First-principles data

1. amorphous In-Ga-Zn-O (In:Ga:Zn = 4:2:3), O atom (bonded to 1 In, 1 Ga and 1 Zn; 3.48 Å from the defect) at an O vacancy holding one H (charge -1; as H on metal; the missing O was bonded to 2 In and 1 Ga; nearest metals In at 1.9 Å, In at 2.1 Å, Ga at 2.9 Å, In at 3.1 Å and Ga at 3.2 Å): HSE06 on r2SCAN geometries (remark: such values missed their lab check; a learned potential made the glass; it may ionize in a larger cell; metals trap two of the electrons, and in HSE06 such forms are almost never as stable as charge +1; includes a lasting rearrangement of the glass) electric quadrupole coupling constant C_Q of the O-17 nucleus 4.38 MHz